Calculated properties

Al3GaSeTe5 [No. 6], fixed GaSb3SeTe5 cell by MN12-SX -> calculated smallest direct gap 1.222 eV
BaCa2O6Se [No. 148] by r²SCAN -> calculated smallest direct gap 3.553 eV
Co3Cs2KSe6 [No. 12], -1.2% equibiaxial strain in (100) by B1WC -> calculated smallest direct gap 1.744 eV
F4LiY [No. 123] by evGW0@PBEsol -> calculated smallest direct gap 11.52 eV; vs experimental value: F4LiY (scheelite, I41/a): band gap = 10.0 eV
AlIn3P3Sb [No. 6], uniaxial strain ∥ [100]: -2.4% by HSE06 -> calculated smallest direct gap 1.029 eV, ΔE vs. the undeformed cell 2.915 meV atom⁻¹, σ (uniaxial, tension positive) -1.429 GPa
MgSc2SnO6 [R3], at 8 GPa by DD-r2SCANH -> calculated smallest direct gap 7.095 eV
NaMgP [R-3m], on the lattice of NaMgAs by HSE06 -> calculated smallest direct gap 2.063 eV
AgBa2BrO2 [No. 166] by HSE06 -> calculated smallest direct gap 4.057 eV
Bi2GeO5 [No. 36] by HSE12s -> calculated smallest direct gap 4.018 eV; vs experimental value: Bi2GeO5 (orthorhombic, Cmc21): optical gap = 3.35 eV (powder, nanostructure, from absorption edge near 370 nm, nanosheet microflowers, UV-vis diffuse reflectance)
AlGa5N6 [No. 21] by r2SCAN0 -> calculated smallest direct gap 4.544 eV
AuIS2 [No. 20] by HSE06+D3 -> calculated smallest direct gap 1.243 eV
MgCN2 [P63/mmc], at 4.5 GPa by LDA -> calculated smallest direct gap 3.845 eV